Simulation summary

r²SCAN+rVV10 predicts that the reaction Si-H + H2 → Si-H + H2 of one molecule with one Si-H bond in amorphous SiCN:H dielectric whose H atomic fraction is 39% (represented by Si36N22C28H54) (at one 1.5 Å bond picked as typical, with the attacked Si bonded to 1 H, 1 N and 2 C, and the leaving H to 1 Si, in the product) (remark: the glass is a bond-switching model) has a Bader charge on Si at the site of attack of 2.83 e and a Bader charge on the attacking H atom of the molecule of -0.68 e.
r²SCAN+rVV10 gives the reaction Si-Si + HF → Si-F + H-Si of one molecule with one Si-Si bond in hydrogenated amorphous silicon-carbon alloy (a-SiC:H) with 42 at.% H (model composition Si40C44H60) (at one 2.49 Å bond picked for a low product, with the attacked Si bonded to 1 H, 2 C and 1 Si, and the leaving Si to 3 C and 1 Si at angles of 98°, 107° and 135° to the bond, with the molecule beside it, before it reacts) (remark: the glass is a bond-switching model) a Bader charge on Si at the site of attack of 2.13 e, a net Bader charge on the departing Si of 1.84 e, a net Bader charge on the reacting molecule's F of -0.79 e and a transferred-H Bader charge of 0.72 e.